DFT results

Within MS2, TaNbWAl in #99 (1 + 1 superlattice) (remark: doubtful: it includes the strain energy of another functional's geometry) is found to have a formation energy per atom of -0.11 eV/atom.
Within MACE-MPA-0 (machine-learned potential), HfPdNiAl in #216 is found to have a volume of 15.4 Å³/atom.